{"compound": "ScPt6Sn", "space_group": "P4/mmm", "method": "r²SCAN, with independent particles", "film extinction coefficient at 248 nm": 2.43, "film refractive index at 248 nm": 1.81}
{"compound": "TiVB4", "space_group": "P6/mmm", "method": "r²SCAN", "K0 [GPa]": 277}
{"compound": "Ba3Mn2O8", "space_group": "R-3m", "method": "r²SCAN", "calculated E_gap [eV]": 1.98}
{"compound": "Ca4Al6O13", "space_group": "I-43m", "method": "r²SCAN", "mass density [g cm⁻³]": 2.59, "E_compound − E_competing phases [meV/atom]": 38, "cohesion energy [eV atom⁻¹]": 6.19, "experiment": "density 2.5 g/cm³ (sodalite type, single crystal, directly measured density)"}
{"compound": "Sc3ZnGa3", "space_group": "C2/m", "method": "r²SCAN", "shear modulus of elasticity [GPa]": 58, "Young's modulus [GPa]": 142}
{"compound": "La3Cu2", "space_group": "C2/m", "method": "r²SCAN", "formation enthalpy [eV atom⁻¹]": -0.11}
{"compound": "BiScO4", "space_group": "P2/c", "method": "HSE", "net spin moment [μB per atom]": 0.00}
{"compound": "anti-Ruddlesden–Popper Ca4As2O", "space_group": "I4/mmm", "system": "no spin", "method": "r²SCAN", "shear modulus of elasticity [GPa]": 45.9, "Young's modulus [GPa]": 111}